{"formula": "Al3InAs2Sb2", "sg": "Pmm2", "xc": "PET-MAD-S 1.6 (machine-learned potential)", "energy of formation [eV/atom]": -0.4}
{"formula": "ordered W0.5Mo0.5Si2", "sg": "Cmmm", "xc": "GGA-PBEsol", "remark": "doubtful: it includes the strain energy of another functional's geometry", "energy of formation [eV/atom]": -0.5}